Simulation summary

Ge3MoTe3O2F16 [#5]; HSE; calculated band gap: 2.74 eV
SnMg2Se4 [#10], Ag interstitial defect; r²SCAN (remark: in a cell of 49 atoms); volume that one added Ag atom takes up: 7.9 Å³
Be4GeSi3N8 [#1]; r²SCAN; bulk modulus: 229 GPa
In7Cu8AcO16 [#12]; HSE; volume: 14.4 Å³/atom